Computed values

crystal & case & method & remark & result \\
\hline
Cd atom inserted into amorphous SiO₂ & charge 0, mean over cells' lowest sites & DFT (r2SCAN) & this method missed its lab check; a learned potential made the glass & dNN of Cd 3.40 Å \\
CH₂C(C)C(C)CH₂ on Ru(0001) with 3.9 preadsorbed O atoms per nm² & 1.02 nm² cell & r²SCAN+rVV10//rev-vdW-DF2 & the same calculation in rev-vdW-DF2 missed its lab check on clean surfaces; the layer rearranges into a higher form than its reference, and a lower one may exist & formation energy relative to CH₄(g) and H₂(g) 6.90 eV; change in adsorption energy relative to the clean surface (positive = weaker binding) 1.05 eV \\
beta-Ga₂O₃ & Mg at the Ga position (Mg_Ga), on the 4i site with 6 O neighbours at a mean 2.00 Å & hybrid DFT (HSE06) & a lower state may be missing; not checked against measurements & zero-phonon energy for electron capture at a centre of charge 0 3.43 eV; dFC (electron capture, initial charge state 0) 1.27 eV; ⟨ħω⟩ (e⁻ capture, initial q = 0) 54 meV; lower limit on the Huang–Rhys factor for electron capture by a center of charge 0 23.6; classical nonradiative multiphonon (NMP) barrier for electron capture in charge state 0 0.92 eV; peak emission energy Eem for electron capture at charge 0 (if radiative) 2.16 eV \\
gaseous WCl4(OiPr) & name: tetrachloro(isopropoxo)tungsten & ωB97M-V//ωB97X-D3(BJ) & not checked against measurements & adiabatic ionization energy (AIE) 8.08 eV \\
amorphous SiO₂ surface with a coverage of 4.1 OH/nm² & etch step (*O)3SiCl + HCl(g) + H2O(g) → (*O)2SiCl2 + *OH + H2O(g) (HCl breaking the Si-O back bond, with H2O as the proton's relay), at the Si that starts bonded to O at 1.60, O at 1.62, O at 1.64 and Cl at 2.04 Å, whose 1.64 Å bond breaks, 1.45 nm² cell & rev-vdW-DF2//r²SCAN+rVV10 & not checked against measurements; one patch of a glass that a learned potential made; one site of one small amorphous model; the reference surface relaxed to a lower form; the surface is metastable, as it has a lower form & coadsorption energy E_coads of both reactant molecules (negative = bound) -1.05 eV; overall reaction energy (isolated reactants to isolated products) -0.87 eV; ΔE_rxn (separated reactants → separated products, best site found) -0.93 eV; reaction energy before product desorption (relative to isolated reactants) -1.67 eV; E_des of the gaseous product 0.79 eV \\
D022 Al₃Ta & averaged over orientations, single crystal with fully diffuse surfaces, D022 structure & r²SCAN + a Boltzmann size-effect model & not checked against measurements; its bulk resistivity comes from a calculation that missed its lab check & 295 K resistivity of a square nanowire, 5 nm × 5 nm cross-section 151 μΩ·cm; 295 K resistivity of a square nanowire, 10 nm × 10 nm cross-section 89.9 μΩ·cm; 295 K resistivity of a square nanowire, 20 nm × 20 nm cross-section 57.9 μΩ·cm; 295 K resistivity of a square nanowire, 50 nm × 50 nm cross-section 37.4 μΩ·cm \\
bare Cu(111) surface & reaction [C6H5S]* + HfCp(NMe2)3 → NMe2* + [C6H5S]Hf(C5H5)(NMe2)2 (HfCp(NMe2)3 = (cyclopentadienyl)tris(dimethylamido)hafnium) at a full inhibitor layer of benzenethiol (bound by PhSH → C6H5S* + ½ H2; 5.4 per nm²), less one molecule per cell,, 1.48 nm² cell & rev-vdW-DF2//r²SCAN+rVV10 & not checked against measurements; a higher saddle may lie on the way; a surface atom is drawn up, over an unknown barrier; an inhibitor lifts off the surface, over an unknown barrier; from a constrained structure, not a true saddle & ETS relative to the separated reactants 1.43 eV; energy barrier with respect to the adsorbed state 2.01 eV \\
isolated Mo adatom on Co(0001) with 25% Ni in the top layer & - & RPBE & not checked against measurements; functionals disagree on its spin; the added element's arrangement is assumed & lowest hopping diffusion barrier 0.533 eV \\
gas-phase reaction AsH2(NHtBu) → AsH2(NH2) + Me2C=CH2 & - & r²SCAN-D4//PBE0-D3(BJ) & not checked against measurements & ΔH‡_298K for a single step 253.0 kJ/mol \\
Si(OH)(NH₂)₂(OSiH₃) + H₃PO₄ → Si(OH)(NH₂)₂(OP(O)(OH)₂) + SiH₃(OH) in water & undissociated molecules at 1 mol/L in pure water, no explicit solvent & ωB97M-V/C-PCM//B3LYP-D4 & checked against only a few measurements & reaction Gibbs energy ΔrG at 25 °C -6.4 kJ/mol \\
indium gallium oxide (amorphous, 1 In per 2 Ga) & O atom (bonded to 2 In and 2 Ga; 2.72 Å from the defect) at an O vacancy (charge +2; the missing O was bonded to 2 In and 2 Ga; nearest metals In at 2.1 Å, Ga at 2.4 Å, Ga at 2.5 Å, In at 2.5 Å and Ga at 3.6 Å) & LAK on r²SCAN geometries & such values missed their lab check; a learned potential made the glass & C_Q (e²qQ/h) of ¹⁷O 2.51 MHz \\
P in the Mo Σ17 (530)[001] symmetric tilt GB (bcc) & substituting on the most compressed Mo site, one solute atom per 0.87 nm² & DFT (r2SCAN) & this method missed its lab check & energy change on moving the solute from a substitutional site in bulk Mo to the segregation site -1.28 eV \\